orthorhombic Th-Mn-Al compound ThMnAl (space group Imma, No. 74)
functional: r2SCAN+rVV10
density: 8.41 g/cm³
energy above competing phases: -20 meV/atom
cohesive energy: 4.80 eV/atom
states at Fermi level: 0.86 per eV per atom

triclinic Cu2InGaSeS3 (space group P1, No. 1)
functional: AMSET without the carriers' screening of phonons (r2SCAN's bands fitted to HSE06's, with spin-orbit coupling)
mobility of holes at 600 K by AMSET: 20 cm²/(V s)
peak power factor with holes at 600 K by AMSET: 28.1 μW/(cm K²)
Seebeck coefficient with 10¹⁹ holes per cm³ at 600 K by AMSET: 479 μV/K
peak figure of merit with holes at 600 K for an assumed lattice: 0.94
mobility of holes at 600 K by AMSET along the second-best axis: 18 cm²/(V s)
rate at which polar phonons scatter holes in the pure crystal at 600 K: 96.2 per ps

tetragonal Mo5B3 (molybdenum boride) (space group I4/mcm, No. 140)
functional: r²SCAN
net moment: 0.0 μB/atom

KMn4Se8 (space group R-3m)
functional: HSE06
calculated band gap: 0.0 eV

(001) orthorhombic La3SbO7 surface (space group Cmcm, No. 63)
functional: r²SCAN
surface energy: 1.2 J/m2

monoclinic Ca-Y-Pt compound Ca3YPt4 (space group Pm, No. 6)
functional: HSE06, intrinsic part, bands filled at 300 K
spin Hall conductivity in HSE06: 136 ħ/e S/cm
spin Hall conductivity in HSE06 with the spin along its own flow: 254 ħ/e S/cm

Th2NiC2 (space group I4/mmm)
functional: PBEsol
logarithmic mean energy of the phonons that couple: 28.6 meV
product of λ and the phonons' mean square energy: 367 meV²

rhombohedral Hf-Mn-Al compound Hf2MnAl3 (space group R-3m, No. 166)
functional: r2SCAN+DMFT at 600 K with a fixed double counting, paramagnetic, with an assumed rate for phonons
resistivity at 600 K by DMFT: 107 μΩ cm

orthorhombic Na2SeO4 (sodium selenate) (space group Fddd, No. 70)
functional: r2SCAN with the gap of HSE06, with independent particles
film's extinction coefficient k at 532 nm: 0.00
film's refractive index n at 532 nm: 1.60

(210) spinel magnesium cobaltite surface, non-spin-polarized
functional: r2SCAN+U
remark: may be polar
surface energy: 2.5 J/m2

(01-15) rhombohedral Er-Ni-Al compound ErNi3Al9 surface (space group R32, No. 155), non-spin-polarized
functional: r²SCAN
surface energy: 1.8 J/m2

trigonal ordered ScMg0.5Zn1.5 (space group P-3m1, No. 164)
functional: r²SCAN
energy of formation: -0.3 eV/atom

tetragonal Ag2HgSiS4 (space group I-42m, No. 121)
functional: r2SCAN+rVV10
bulk modulus: 67 GPa

Nb3GaC2 (space group P63/mmc)
functional: r²SCAN
energy of formation: -0.6 eV/atom

copper molybdate-III (space group P-1, No. 2)
functional: r2SCAN+U
density: 5.54 g/cm³
energy above competing phases: -12 meV/atom

Hg2GeSiAs4 (space group I-4), (121) surface
functional: r2SCAN+rVV10
surface energy: 0.7 J/m2

monoclinic Rb3FeO3 (rubidium iron oxide) (space group C2/m, No. 12)
functional: r2SCAN+U
energy of formation: -1.6 eV/atom

Pa3Te (space group Pm-3m)
functional: r²SCAN
net moment: 0.0 μB/atom

luzonite-type In0.25Ga0.75P
functional: HSE06
calculated least direct gap: 2.05 eV

tetragonal MgHgZn2Se4 (magnesium mercury zinc selenide) (space group I-42m, No. 121)
functional: r²SCAN
lattice thermal conductivity along a at 300 K by the Boltzmann equation in r2SCAN: 2.86 W/(m K)
lattice thermal conductivity along b at 300 K by the Boltzmann equation in r2SCAN: 2.86 W/(m K)
lattice thermal conductivity along c at 300 K by the Boltzmann equation in r2SCAN: 2.34 W/(m K)
free path beyond which half of the heat is carried at 300 K by the Boltzmann equation in r2SCAN: 38.5 nm
mean lattice thermal conductivity with one isotope of each element at 300 K by the Boltzmann equation in r2SCAN: 2.74 W/(m K)
share of the heat-carrying phonons' scattering that is by four-phonon collisions at 300 K by the Boltzmann equation in r2SCAN: 22.0 %

rhombohedral PbGeO3 (lead metagermanate) (space group R-3, No. 148)
functional: an optimally tuned hybrid (PBE-based)
tuned share of exact exchange at short range: 24.5 %
spread of the Wannier function that it's tuned on: 0.99 Å²

orthorhombic NO3Br (bromine nitrate) (space group P2_12_12_1, No. 19)
functional: r2SCAN+D4
density: 2.97 g/cm³
energy above competing phases: 40 meV/atom

monoclinic Ho2CoC (holmium cobalt carbide) (space group P2_1/m, No. 11)
functional: r²SCAN
remark: 4f moments left out
net moment: 0.0 μB/atom

wurtzite zinc selenide (space group P6_3mc, No. 186)
functional: r2SCAN+rVV10
shear modulus: 29 GPa
Young's modulus: 77 GPa
measured: ZnSe (F-43m): shear modulus = 29 GPa (polycrystal, 298 K), Young's modulus = 70.3 GPa (polycrystal, CVD material)